First-principles data

[r2SCAN] BiAu (space group P2_1/m): V/N = 24 Å3/atom
[r2SCAN+rVV10] germyl chloride (space group Cmc2_1), with the lattice vectors of SiH3Cl: theoretical Eg = 5.2 eV
[r2SCAN-L] gadolinium cuprate (space group I4/mmm), at p = 8 GPa: mean density of states in a window of roughly ±0.2 eV centred on EF = 0.101 states/eV per atom, spin polarization near EF = 7.45 %, maximum local spin moment = 6.724 μ_B
[PBEsol] SrBiO3 (space group P21/c), -1.5% biaxial strain in the (010) plane: absorption edge at α = 10 μm⁻¹ = 1.103 eV, R(589 nm) = 12.46 %, refractive index at 589 nm = 2.040, extinction coefficient k at 589 nm = 0.282, refractive index at 193 nm = 1.877, extinction coefficient k at 193 nm = 1.432
[TASK] YBaLiICl5 (space group P1) (remark: doubtful): mh* (harmonic average over directions) = 4.764 m_e
[r2SCAN+D4] Yb4Sb2O (space group I4/mmm), with the lattice vectors of Yb4As2O: absorption edge at α = 10 μm⁻¹ = 1.875 eV, R(589 nm) = 32.64 %, refractive index at 589 nm = 3.479, extinction coefficient k at 589 nm = 0.774, refractive index at 193 nm = 1.814, extinction coefficient k at 193 nm = 1.804
[LDA] PtRb4As2 (space group R-3m), at p = 4.5 GPa: V/N = 31 Å3/atom
[r2SCAN] Ni16RuCo (space group C2/m): magnetic moment = 0.8 μB per atom
[GAM] TiNb2Pb3O9 (space group P-3m1), with the lattice vectors of Ba3Nb2TiO9: mean density of states in a window of roughly ±0.4 eV centred on EF = 0.356 states/eV per atom
[MACE-MPA-0 (machine-learned potential)] TcBa2O4 (space group I4/mmm): V/N = 16 Å3/atom
[vdW-DF-cx] CaSnI4 (space group C2/m): V/N = 40 Å3/atom
[PBEsol] ZnV5C2 (space group Immm): lowest zone-center optical phonon frequency (negative if imaginary) = 147.4 1/cm
[HSE06+D3(BJ)] C3H5N3O8 (space group Cmc2_1), under biaxial strain of -1.5% in the (001) plane, other dimensions fixed: theoretical minimum vertical band gap = 5.608 eV
[PET-MAD-S 1.6 (machine-learned potential)] Al7PAs4Sb2 (space group R3m) (remark: without LO-TO splitting): top zone-centre optical mode = 438 1/cm
[PBEsol] Sc4CoAg3 (space group P4/mmm), +2.4% uniaxial strain along [001]: total energy per atom referenced to zero strain = 1.402 meV per atom, uniaxial stress (tension positive) = 1.221 GPa
[r2SCAN] ordered NaO4I0.5Br0.5 (space group I-4m2): mh* (harmonic average over directions) = 3.071 m_e
[PBEsol] manganese(II) telluride (space group P6_3/mmc), -2% biaxial strain parallel to (0001): magnetic moment = 0.0 μB per atom
[r2SCAN+D3(BJ)] Pt3Sn2S5Se5 (space group P3m1), with the lattice vectors of Ti2Pt3S5Se5 (remark: doubtful: the gap is so narrow that the bands may be crossed or inverted): theoretical minimum vertical band gap = 0.911 eV
[optPBE-vdW] MnHf6AsP (space group P-6), spin-restricted: mean density of states in a window of roughly ±0.4 eV centred on EF = 0.826 states/eV per atom
[HSE06] Zn6RuFe (space group Cmcm), strained +0.75% in shear between [010] and [001]: magnetic moment = 0.0 μB per atom
[SevenNet-0 (machine-learned potential)] YCu2O4 (space group I41/a), +3% biaxial strain in the (001) plane: V/N = 12 Å3/atom
[PBEsol] CuNi4Pt3 (space group I4/mmm), at p = 10 GPa: unit cell dimension a = 3.696 Å, length of lattice vector c = 13.95 Å, density = 15.40 g/cm^3, mean nearest-neighbor separation = 2.526 Å, distance from copper to the closest atom in its first coordination shell = 2.514 Å, maximum first-shell bond length around copper = 2.613 Å
[r2SCAN] Al5Ir3Co3Ge (space group Cmm2): magnetic moment = 0.2 μB per atom
[PBEsol] Co2CuAl (space group P4/mmm): V/N = 11 Å3/atom